Calculated properties

When a substitutional Ni impurity at the Zn site in zinc-blende ZnSe (F-43m, No. 216) (12.5% Ni substitution) is calculated with HSE06, the net spin moment of the cell is 2 μB. When a neutral Pt vacancy defect (site 2 of 2) in Zn₅AgPt₄ (P4/mmm, No. 123) (40-atom host supercell, chemical potentials taken from the elemental phases) is calculated with r2SCAN, the defect formation energy is 1.34 eV. We ran r2SCAN on In substituting for Mg in chalcopyrite MgSiP2 (I-42d) (1 in 10) and found that its substitution energy is 1.92 eV. We ran LDA on Sc substituting for Ta (site 1 of 2) in SrTa4O11 (P6322) (1 in 8) and found that its calculated widest gap near the Fermi level is 3.707 eV and its calculated gap between filled and empty levels is 0.000 eV.